Simulation summary

formula, space group, case, functional, remark, result
V2NbGa2, P4/mbm, -2.4% uniaxial strain along [110], HSE12+SOC, -, electronic DOS in a window of about ±0.2 eV centered on the Fermi energy 0.328 states/eV per atom
Sc₂Ru₃Co, R-3m, "+2% uniaxial strain along [0001], other dimensions held", PBEsol, -, "electronic DOS in a window of about ±0.2 eV centered on the Fermi energy 0.945 states/eV per atom; spin polarisation near the Fermi level -24.31 %; largest atomic spin magnetic moment 0.540 μ_B; E_MCA (positive: easy axis, negative: easy plane) 0.032 meV/atom; K_MCA (> 0 for an easy axis) 0.327 MJ/m³; mL (most magnetic element) 0.064 μ_B"
Ba₃Mg₃In₂Ga, P-62m, -, r2SCAN+SOC, -, electronic DOS in a window of about ±0.2 eV centered on the Fermi energy 0.853 states/eV per atom
Ru₄IrCo, P3m1, "-2.4% uniaxial strain along [11-20], other dimensions held", LDA, -, electronic DOS in a window of about ±0.2 eV centered on the Fermi energy 0.890 states/eV per atom; spin polarisation near the Fermi level -2.58 %; largest atomic spin magnetic moment 1.041 μ_B
RuCuAl₄, C2/m, +3% uniaxial strain along [100], MS-B86bl, -, electronic DOS in a window of about ±0.2 eV centered on the Fermi energy 0.245 states/eV per atom
Ag2IrCl6, R-3, -, HISS, -, electronic DOS in a window of about ±0.2 eV centered on the Fermi energy 0.535 states/eV per atom
Pd₅AuBi₄, Immm, -, TM, -, electronic DOS in a window of about ±0.2 eV centered on the Fermi energy 0.496 states/eV per atom
SnWSe4, C2/m, -, rVV10, -, electronic DOS in a window of about ±0.2 eV centered on the Fermi energy 0.420 states/eV per atom
Cr6IrRh, Pm-3, -, r2SCAN, -, electronic DOS in a window of about ±0.2 eV centered on the Fermi energy 1.415 states/eV per atom
TaCu₈, I4/mmm, on the lattice of TaCo8, MS-PBEl, -, electronic DOS in a window of about ±0.2 eV centered on the Fermi energy 0.526 states/eV per atom
CeSc2In3, P4/mmm, -, PBEsol+U+SOC, -, electronic DOS in a window of about ±0.2 eV centered on the Fermi energy 1.709 states/eV per atom
AgInVF₆, F-43m, -, SCAN, -, electronic DOS in a window of about ±0.2 eV centered on the Fermi energy 0.907 states/eV per atom; spin polarisation near the Fermi level 100 %; largest atomic spin magnetic moment 1.028 μ_B
Ta₂In₂C, R-3m, -, AM05, -, electronic DOS in a window of about ±0.2 eV centered on the Fermi energy 0.383 states/eV per atom
RhAg₃Cu₄, P2/m, "+2.4% biaxial strain in the (001) plane, other dimensions held", r2SCAN, -, electronic DOS in a window of about ±0.2 eV centered on the Fermi energy 0.486 states/eV per atom; strain energy 15.71 meV/atom; direction-averaged in-plane stress σip (positive for tension) 6.869 GPa
Ti₅Cu₃, P4/mmm, -, HSE06, -, electronic DOS in a window of about ±0.2 eV centered on the Fermi energy 0.524 states/eV per atom
PdSi, Pm-3m, -, SCAN+rVV10, -, electronic DOS in a window of about ±0.2 eV centered on the Fermi energy 0.289 states/eV per atom; mean magnitude of the group velocity on the Fermi surface 10.40 10⁵ m/s; energy difference ΔE with respect to the Pnma phase 313.6 meV/atom
YB₆, Pm-3m, -2% biaxial strain in the (110) plane, vdW-DF-cx, -, electronic DOS in a window of about ±0.2 eV centered on the Fermi energy 0.119 states/eV per atom
CuInSn2O6, R3, "+2% uniaxial strain along [11-20], other dimensions held", OFR2, "doubtful: the average over energy may be far from the value at the Fermi level itself, and can even change the other way", electronic DOS in a window of about ±0.2 eV centered on the Fermi energy 0.717 states/eV per atom
NbIr₂, Cmcm, -, LDA (VWN), -, electronic DOS in a window of about ±0.2 eV centered on the Fermi energy 0.873 states/eV per atom
ZrCoAs, P4/nmm, on the lattice of ZrIrAs, PBEsol, -, electronic DOS in a window of about ±0.2 eV centered on the Fermi energy 1.008 states/eV per atom
HfTa₃V₄, P4/mmm, -, BLYP, -, electronic DOS in a window of about ±0.2 eV centered on the Fermi energy 1.856 states/eV per atom
ZrPo, P6₃/mmc, +1.5% uniaxial strain along [1-100], HSE06, -, electronic DOS in a window of about ±0.2 eV centered on the Fermi energy 0.269 states/eV per atom; strain energy 1.070 meV/atom; σ_uniaxial (tensile > 0) 1.077 GPa
Ba₂CaNbS₆, C2/m, at 4 GPa, LDA, -, electronic DOS in a window of about ±0.2 eV centered on the Fermi energy 0.557 states/eV per atom
SrPdAuAsSb, P4/nmm, -, MS-B86bl, -, electronic DOS in a window of about ±0.2 eV centered on the Fermi energy 0.330 states/eV per atom